{"formula": "B2 LaMg", "sg": "Pm-3m", "case": "+0.5% biaxial strain in the (110) plane", "xc": "DFT (PBE)", "remark": "without LO-TO splitting", "highest zone-center phonon frequency [cm⁻¹]": 194}
{"formula": "InLiO", "sg": "P4/mmm", "xc": "DFT-LDA", "remark": "without LO-TO splitting", "highest zone-center phonon frequency [cm⁻¹]": 389}
{"formula": "rhombohedral CrCl3", "sg": "R-3", "xc": "rVV10", "remark": "without LO-TO splitting", "highest zone-center phonon frequency [cm⁻¹]": 351}
{"formula": "MoSTe", "sg": "R3m", "case": "-2.4% biaxial strain parallel to (0001), zero out-of-plane strain", "xc": "rev-vdW-DF2", "remark": "without LO-TO splitting", "highest zone-center phonon frequency [cm⁻¹]": 415}
{"formula": "C", "sg": "R-3m", "case": "under biaxial strain of -2% in the (0001) plane", "xc": "rev-vdW-DF2", "remark": "without LO-TO splitting", "highest zone-center phonon frequency [cm⁻¹]": 1682, "experiment": "unstrained C (diamond, Fd-3m): highest zone-centre phonon = 1332 cm⁻¹ (single crystal, T2g, Raman)"}
{"formula": "InAlPAs", "sg": "R3m", "case": "-1.5% biaxial strain parallel to (0001), zero out-of-plane strain", "xc": "SevenNet-l3i5 (machine-learned potential)", "remark": "without LO-TO splitting", "highest zone-center phonon frequency [cm⁻¹]": 379}
{"formula": "PbCdI4", "sg": "P3m1", "xc": "PET-OMat-S+D3(BJ) (machine-learned potential)", "remark": "without LO-TO splitting", "highest zone-center phonon frequency [cm⁻¹]": 137}
{"formula": "CdHg2Te3", "sg": "P3m1", "xc": "SevenNet-0+D3(BJ) (machine-learned potential)", "remark": "without LO-TO splitting", "highest zone-center phonon frequency [cm⁻¹]": 147}
{"formula": "GaAl3As4", "sg": "Cm", "xc": "DFT-LDA", "remark": "without LO-TO splitting", "highest zone-center phonon frequency [cm⁻¹]": 380}
{"formula": "FePt3Ni2", "sg": "Pmmm", "xc": "PET-OMat-S (machine-learned potential)", "remark": "without LO-TO splitting", "highest zone-center phonon frequency [cm⁻¹]": 233}
{"formula": "La3Zn", "sg": "Pm-3m", "xc": "DFT (PBEsol)", "remark": "without LO-TO splitting", "highest zone-center phonon frequency [cm⁻¹]": 88}
{"formula": "half-Heusler YNiBi", "sg": "F-43m", "xc": "DFT (PBEsol)", "remark": "without LO-TO splitting", "highest zone-center phonon frequency [cm⁻¹]": 185}